DFT results

HfSnO4 (hafnium tin oxide), thin (001)-oriented layer, ca. 10 Å thick, in the ordered crystal's own setting / GAM / E_vac − E_VBM: 6.7 eV
KO3Br(11-20) (space group R3m), 8.9 Å thick film / DFT-PBEsol / E_vac − E_VBM: 6.6 eV
Mg4VO5 (magnesium vanadium oxide) (space group I4/m), (001) surface plane, 4.2 Å thick film / DFT-r2SCAN (remark: not the ground state) / E_vac − E_VBM: 1.9 eV
SrBiO3 (strontium bismuth oxide), thin (11-20)-oriented layer, ca. 12 Å thick, in the ordered crystal's own setting, outermost O sites occupied by Se / HISS / E_vac − E_VBM: 6.9 eV
In2GaTeSe2, two-dimensional structure / DFT (LDA) (remark: doubtful) / E_vac − E_VBM: 5.6 eV
CsRbTlSb (cesium rubidium thallium antimonide) (space group Imm2), (010) surface plane, 12.4 Å thick film / DFT-HSE06 / E_vac − E_VBM: 2.0 eV
YTlSeTe(11-20) (space group P-6m2), 10.5 Å thick film / r2SCAN+rVV10 / E_vac − E_VBM: 4.6 eV
BeCN2(100) (space group I-4m2), 14.8 Å thick film / r2SCAN+rVV10 / E_vac − E_VBM: 6.3 eV